Simulation summary

Al5Ti3 (space group #65) was studied in SevenNet-0 (machine-learned potential), where its cell volume per atom equals 16.1 Å³ per atom.

Within r2SCAN, Hg6ZnTe7 (space group #160) is found to have a cell volume per atom of 34.5 Å³ per atom.

Within CHGNet 0.3.0 (machine-learned potential), Hf2ZrTiO8 (space group Cmm2) (+1.2% biaxial strain in the (001) plane) is found to have a cell volume per atom of 12.5 Å³ per atom.

ZnCuRuZr (space group #47) was studied in SevenNet-l3i5 (machine-learned potential) (remark: doubtful: it relaxed to a cell whose proportions differ from the given one's by over 8%), where its cell volume per atom equals 15.7 Å³ per atom.